With r²SCAN with HSE06 band edges, we obtain for Mg_In in indium sulfide (I41/amd) (Wyckoff position 8e at (0, 0.25, 0.2)) an emission linewidth at 300 K for electron capture by the 0 charge state of 0.49 eV.
With r²SCAN with HSE06 band edges, we obtain for Fe_Si in coesite (silica) (8f site, fractional coordinates 0.22, 0.41, 0.46) an emission linewidth at 300 K for electron capture by the 0 charge state of 0.83 eV.